Calculated properties

Calculations on the (010) surface of CaPtGa2 [Cmcm] (15.1 Å film) with r2SCAN+SOC yield a density of electronic states g(E) within roughly 0.2 eV on either side of the Fermi level of 0.509 states/eV per atom.

Calculations on the (100) surface of NbPd$_{7}$ intermetallic [#139] (3.9-Å-thick slab) with r2SCAN+SOC yield a density of electronic states g(E) within roughly 0.2 eV on either side of the Fermi level of 0.595 states/eV per atom.

Calculations on a (101)-cut slab of Nb$_{2}$Cu intermetallic (~8 Å thick, outermost Cu replaced by Ag) with MGGAC yield a density of electronic states g(E) within roughly 0.2 eV on either side of the Fermi level of 1.081 states/eV per atom.

Calculations on the (111) surface of Ti$_{2}$Rh$_{6}$B (titanium rhodium boride) [#225] (9.0-Å-thick slab) with r2SCAN+rVV10 yield a density of electronic states g(E) within roughly 0.2 eV on either side of the Fermi level of 0.916 states/eV per atom.

Calculations on the (11-20) surface of Pt3Pd2Zn4 [P-3m1] (4.3 Å film) with HSE06 yield a density of electronic states g(E) within roughly 0.2 eV on either side of the Fermi level of 0.305 states/eV per atom.

Calculations on Li$_{2}$UN$_{2}$ (lithium uranium nitride) [#164] with PBEsol+D4 yield a density of electronic states g(E) within roughly 0.2 eV on either side of the Fermi level of 0.756 states/eV per atom, a spin polarization P close to the Fermi level of 41.15 % and a largest single-site spin moment (m$_{max}$) of 1.205 Bohr magnetons.

Calculations on the (010) surface of Sr3RuC4 [C2/m] (7.5 Å film) with r2SCAN+SOC yield a density of electronic states g(E) within roughly 0.2 eV on either side of the Fermi level of 0.492 states/eV per atom.

With r2SCAN+SOC, we obtain for the (100) surface of SrAu$_{2}$Al$_{2}$ intermetallic [#139] (4.3-Å-thick slab) a density of electronic states g(E) within roughly 0.2 eV on either side of the Fermi level of 0.813 states/eV per atom.

With vdW-DF3-opt1, we obtain for the (0001) surface of D024 TiPt$_{3}$ (11.2-Å-thick slab) a density of electronic states g(E) within roughly 0.2 eV on either side of the Fermi level of 0.588 states/eV per atom.

Calculations on the (10-10) surface of AuBi intermetallic [#194] (15.9-Å-thick slab) with PBEsol yield a density of electronic states g(E) within roughly 0.2 eV on either side of the Fermi level of 0.434 states/eV per atom.

With rVV10, we obtain for a 2D sheet of V$_{3}$S$_{2}$ (vanadium sulfide) [#139] (1 layer thick) (remark: doubtful) a density of electronic states g(E) within roughly 0.2 eV on either side of the Fermi level of 0.624 states/eV per atom.

With LDA, we obtain for the (0001) surface of Ag$_{2}$CuAl$_{2}$ intermetallic [#166] (10.7-Å-thick slab) (remark: doubtful) a density of electronic states g(E) within roughly 0.2 eV on either side of the Fermi level of 0.277 states/eV per atom.